Sr₂ZrVO₆ in P4/mmm
functional: PET-OMat-S (machine-learned potential)
elastic stiffness constant C44: 81.88 GPa

AlB2-type TiB2 in P6/mmm
functional: DFT (PBEsol)
unit-cell edge length a: 3.018 Å
c-axis lattice parameter: 3.185 Å
crystallographic density D_x: 4.592 g/cm³
mean nearest-neighbour distance: 1.949 Å
shortest B–neighbor distance in the first coordination shell: 1.742 Å
maximum first-shell B–neighbour separation r_max: 1.742 Å
experiment: a = 3.028, c = 3.228 Å, density = 4.5 g/cm³ (whisker)

CdI2-type nickel(IV) oxide
functional: HSE06 hybrid DFT
theoretical band gap: 2.36 eV

In₂SbBi in R3m, -1.6% biaxial strain in the (0001) plane
functional: DFT (PBEsol)
lattice strain Δd/d_0 of the (0001) planes: 1.153 %